NbVMo3(010) surface [No. 63], 15.6 Å film
functional: HSE06
remark: doubtful: it includes the strain energy of another functional's geometry
surface energy γ: 3.28 J m-2

LaYP2(11-20) surface [No. 166], 10.2 Å film
functional: r²SCAN
surface energy γ: 1.45 J m-2

Sc2InN3(001) surface [No. 63], 9.1 Å film
functional: HSE06
surface energy γ: 1.11 J m-2

Mg3Zn2Sn(110) surface [No. 123], 11.7 Å film
functional: r²SCAN
surface energy γ: 0.66 J m-2

Zr2Al3 [P4/m], (110) surface, 18.7 Å film
functional: EAM (force field)
surface energy γ: 1.34 J m-2

Cu2BSe3(100) surface [No. 36], 16.4 Å film
functional: PET-OMAD-S (machine-learned potential)
surface energy γ: 0.37 J m-2

ScZrIn(100) surface [No. 107], 8.2 Å film
functional: r2SCAN+D3(BJ)
surface energy γ: 1.84 J m-2

ZrPd5Ag2(100) surface [No. 139], 8.1 Å film
functional: GGA-PBEsol
surface energy γ: 1.75 J m-2

Fe3As [P63/mmc], (10-10) surface, 8.7 Å film
functional: HSE06
remark: doubtful: it includes the strain energy of another functional's geometry
surface energy γ: 0.63 J m-2

Sr2InAs2(100) surface [No. 36], 8.6 Å film
functional: r²SCAN
remark: doubtful: it includes the strain energy of another functional's geometry
surface energy γ: 0.55 J m-2

BaMgBiH(11-20) surface [No. 156], 12.0 Å film
functional: LDA
remark: doubtful: it includes the strain energy of another functional's geometry
surface energy γ: 0.70 J m-2

Al2WO6(11-20) surface [No. 162], 9.5 Å film
functional: revTPSS
remark: doubtful: it includes the strain energy of another functional's geometry
surface energy γ: 1.42 J m-2

SrNiGe2(001) surface [No. 63], 8.3 Å film
functional: LDA
remark: doubtful: it includes the strain energy of another functional's geometry
surface energy γ: 1.26 J m-2

Ga3NAsSb(010) surface [No. 44], 3.9 Å film
functional: GGA-PBEsol
surface energy γ: 0.38 J m-2

Sc3Si [Pnma], (100) surface, 10.7 Å film
functional: MACE-MPA-0 (machine-learned potential)
surface energy γ: 1.48 J m-2

WPd5Cu4(110) surface [No. 123], 5.9 Å film
functional: r²SCAN
surface energy γ: 1.92 J m-2